DFT results

Pt2Pd2GeSi3 [Pm]
functional: LDA
electronic density of states near the Fermi level (within about 0.2 eV): 0.265 states/eV per atom

hexagonal Rh3Co [P6_3/mmc, No. 194]
functional: r²SCAN
electronic density of states near the Fermi level (within about 0.2 eV): 0.825 states/eV per atom
spin polarization near the Fermi level: -15.47 %
maximum atom-resolved spin moment: 2.233 Bohr magnetons

RuIr [P-3m1], -2% biaxial strain in the (0001) plane
functional: WC
remark: doubtful: the average over energy may be far from the value at the Fermi level itself, and can even change the other way
electronic density of states near the Fermi level (within about 0.2 eV): 0.892 states/eV per atom

tetragonal HfTiNbSn [P4mm, No. 99]
functional: HSE06
electronic density of states near the Fermi level (within about 0.2 eV): 0.453 states/eV per atom
⟨vF⟩: 5.083 10⁵ m/s

Mg4Sn3 [Immm]
functional: GGA-PBEsol
electronic density of states near the Fermi level (within about 0.2 eV): 0.402 states/eV per atom
G_VRH: 10.06 GPa
Young's modulus E in the Hill approximation: 28.20 GPa
ν (Hill average): 0.401
longitudinal sound velocity vl (polycrystalline): 3.618 km/s
polycrystalline transverse sound velocity: 1.469 km/s

tetragonal CaCu2Sn2 [I4/mmm, No. 139]
functional: revTPSS
electronic density of states near the Fermi level (within about 0.2 eV): 0.334 states/eV per atom

La2RhPt3Pb4 [P-4m2]
functional: GGA-PBEsol
remark: doubtful
electronic density of states near the Fermi level (within about 0.2 eV): 0.680 states/eV per atom

MoPt5Cu4 [P4/mmm], +2% biaxial strain in the (001) plane, other dimensions held
functional: GGA-PBEsol
electronic density of states near the Fermi level (within about 0.2 eV): 0.825 states/eV per atom
strain energy Es: 16.33 meV/atom
mean in-plane stress σ∥ (positive = tensile): 9.301 GPa

tetragonal TiRu4Ge3 [I4/mmm, No. 139]
functional: PBEsol+SOC
electronic density of states near the Fermi level (within about 0.2 eV): 0.140 states/eV per atom

B2 IrAl, uniaxial strain ∥ [110]: +3%
functional: SCAN
remark: doubtful
electronic density of states near the Fermi level (within about 0.2 eV): 0.346 states/eV per atom

cubic TaNb2 [Fd-3m, No. 227]
functional: WC
electronic density of states near the Fermi level (within about 0.2 eV): 0.783 states/eV per atom

Ti5Pt4Al [P4/mmm]
functional: r²SCAN
electronic density of states near the Fermi level (within about 0.2 eV): 1.063 states/eV per atom

tetragonal Ti2IrSi2 [P4/mbm, No. 127]
functional: WC
electronic density of states near the Fermi level (within about 0.2 eV): 0.529 states/eV per atom

tetragonal Rh3Ni5 [I-4m2, No. 119]
functional: TM
electronic density of states near the Fermi level (within about 0.2 eV): 1.481 states/eV per atom
spin polarization near the Fermi level: -29.46 %
maximum atom-resolved spin moment: 0.730 Bohr magnetons

BePb3S3Se [Pmmm]
functional: TASK
electronic density of states near the Fermi level (within about 0.2 eV): 0.059 states/eV per atom

rhombohedral LaNi4Al3 [R-3m, No. 166]
functional: GGA-PBEsol
electronic density of states near the Fermi level (within about 0.2 eV): 0.594 states/eV per atom

wolfram, -2.25% axial strain along [111] at fixed cross-section
functional: WC
electronic density of states near the Fermi level (within about 0.2 eV): 0.460 states/eV per atom
⟨vF⟩: 8.201 10⁵ m/s
uniaxial tensile stress (negative in compression): -13.05 GPa

orthorhombic La4Ir3Ge [Pmm2, No. 25], external pressure of 1.5 GPa
functional: r²SCAN
electronic density of states near the Fermi level (within about 0.2 eV): 0.539 states/eV per atom

tetragonal elemental sulfur [P4_2/mnm, No. 136], external pressure of 4 GPa
functional: r2SCAN+D3(BJ)
remark: doubtful
electronic density of states near the Fermi level (within about 0.2 eV): 0.525 states/eV per atom
⟨vF⟩: 5.220 10⁵ m/s

PtSn4 [Ccce], +1.5% shear strain between [010] and [001]
functional: HSE12s
electronic density of states near the Fermi level (within about 0.2 eV): 0.249 states/eV per atom
strain energy Es: 0.553 meV/atom
shear component of the stress tensor: 0.441 GPa

Zn3Al4Ga [R-3m]
functional: HSE06
electronic density of states near the Fermi level (within about 0.2 eV): 0.266 states/eV per atom

tetragonal Mg3La4Ge [P4/mmm, No. 123]
functional: HSE12s
electronic density of states near the Fermi level (within about 0.2 eV): 0.762 states/eV per atom

rhombohedral Sc2SbBi [R-3m, No. 166]
functional: GGA-PBEsol
electronic density of states near the Fermi level (within about 0.2 eV): 0.199 states/eV per atom
⟨vF⟩: 6.601 10⁵ m/s
G_VRH: 34.11 GPa
Young's modulus E in the Hill approximation: 87.73 GPa
single-crystal elastic constant C11: 111.7 GPa
single-crystal elastic constant C12: 39.28 GPa

trigonal Pt2Pd3Si4 [P3m1, No. 156], lattice fixed to that of Pt2Ni3Si4
functional: GGA-PBEsol
electronic density of states near the Fermi level (within about 0.2 eV): 0.378 states/eV per atom